Simulation summary

TASK run on W on Ga's site with added H near the interface of amorphous SiO2 on amorphous InGaZnO4, 0.3 Å into the amorphous InGaZnO4 from interface 1 (remark: one site in one model; the glass itself may hold the carrier; the passivant doesn't stay bonded at the defect; its depth differs with its charge; not checked against measurements) finished: transition level above valence band of amorphous InGaZnO4 (+3/+2) = 1.65 eV
HISS run on Ga vacancy with added H near the interface of amorphous HfO₂ on amorphous InGaZnO₄, at a depth of 1.0 Å in amorphous InGaZnO₄ from interface 1 (remark: one site in one model; a metastable level in HSE06; the defect moves or rebonds away from this site; includes a wider rearrangement of the stack; the same calculation in HSE06 missed its lab check) finished: transition level above valence band of amorphous InGaZnO4 (-1/-2) = 1.78 eV